Calculated properties

compound	system	functional	remark	result
the reaction SiF4* → SiF3* + F* on Si-terminated Mo5Si3(110)	-	harmonic transition-state theory on optB88-vdW//rev-vdW-DF2	the same calculation in rev-vdW-DF2 missed its lab check on barriers	log10 k<sub>f</sub>(200 °C) in s⁻¹ 2.9; log10 k<sub>f</sub>(300 °C) in s⁻¹ 4.4; log10 k<sub>f</sub>(400 °C) in s⁻¹ 5.5; log10 of the reverse rate coefficient in s⁻¹ per surface site at 300 °C, for unit coverages of the reacting species 1.3; common logarithm of the reaction probability per molecule striking the surface from the gas at 300 °C -8.0
vitreous InGaZnO<sub>4</sub>	reaction In-O + NH3 → In-NH2 + H-O of one molecule with one In-O bond, one typical reaction site, bond length 2.19 Å, first shell of the attacked In: 6 O, of the leaving O: 4 In at 108°, 112° and 139° to the bond	r2SCAN on r2SCAN+rVV10 geometries	the same calculation in r2SCAN+rVV10 missed its lab check on reaction energies; a learned potential made the glass; other bonds change too; the search is unsure in glasses with a metal; the attacked bond doesn't fully break	net reaction energy E<sub>rxn</sub> (reference: molecule in vacuum and empty glass matrix, negative values favorable) 1.96 eV